Calculated properties

Compound, Symmetry, Functional, Colour CIELAB (L*), Colour CIELAB (a*), Colour CIELAB (b*), Colour CIELAB (C*)
HfNiP, P-6m2, r2SCAN, 69, 3, -4, 4
hexagonal Hf4ZnC3, "P63/mmc, No. 194", r2SCAN, 67, 7, -3, 8
tetragonal La4Cu, "I4/m, No. 87", r2SCAN, 86, -2, 4, 4
TiRh2Zn, Fm-3m, r2SCAN, 73, 9, -11, 15
orthorhombic BaMg5In7, "Imm2, No. 44", r2SCAN, 89, -1, -2, 2
tetragonal FeCoAl2, "I4/mmm, No. 139", r2SCAN, 76, 2, 8, 8
tetragonal Sr2Mg5As3N2, "I4/mmm, No. 139", r2SCAN, 53, -3, -13, 14
tetragonal ScCoGe, "P4/nmm, No. 129", r2SCAN, 73, 0.00, 1, 1
trigonal Y2MgCu3, "P-3m1, No. 164", r2SCAN, 76, 1, 19, 19
tetragonal Nb4RhPt3, "P4/mmm, No. 123", r2SCAN, 84, -2, 6, 6
Sn4AsSeS2, P2/m, r2SCAN+rVV10, 84, -2, 0.00, 2
tetragonal MoRh6Ga, "P4/mmm, No. 123", r2SCAN, 88, -2, 1, 2
cubic Mg3Ni20P6, "Fm-3m, No. 225", r2SCAN, 75, 6, -1, 6
Ga5Al2, P4/mbm, r2SCAN, 96, 1, 0.00, 1
Ca2Rh3IrP4, P-4m2, r2SCAN, 75, 1, 8, 8
tetragonal SrCaLa2Ir, "P4/mmm, No. 123", r2SCAN, 79, -4, 8, 9
monoclinic IrPtP, "P21/c, No. 14", r2SCAN, 81, 0.00, 1, 1
orthorhombic Ta2Nb4Si5, "Ibam, No. 72", r2SCAN, 75, 1, -1, 1
orthorhombic VWMo4, "Cmmm, No. 65", r2SCAN, 80, 0.00, 0.00, 1
orthorhombic W10Si3B3, "Fmm2, No. 42", r2SCAN, 83, 2, 11, 11
tetragonal TiRh4Zn2Si, "P4/mmm, No. 123", r2SCAN, 77, -3, -2, 3
trigonal NbV3C2As2, "P3m1, No. 156", r2SCAN, 78, -1, 10, 10
tetragonal ZrRh4Zn3, "P4/mmm, No. 123", r2SCAN, 78, -1, 0.00, 1
monoclinic Li2PaCoH8, "P2/m, No. 10", r2SCAN, 43, 1, -12, 12
monoclinic Ti6CO2N3, "C2/m, No. 12", r2SCAN, 85, -2, 18, 18
tetragonal Mg2Ag6Al, "P42/mnm, No. 136", r2SCAN, 88, 3, 4, 5
tetragonal WFeRu2, "P4/mmm, No. 123", r2SCAN, 84, 0.00, 1, 1
cubic Nb15Ru, "Pm-3m, No. 221", r2SCAN, 82, 0.00, 2, 2
monoclinic LaAcTh2As4, "P2/m, No. 10", r2SCAN+rVV10, 62, -3, -3, 4
tetragonal LaY2Pd2, "P4/mbm, No. 127", r2SCAN, 81, 0.00, 8, 8
tetragonal TiCr2Ni9, "P4/mmm, No. 123", r2SCAN, 85, -1, 1, 1
orthorhombic TaRu2, "Pnma, No. 62", r2SCAN, 81, -1, 1, 1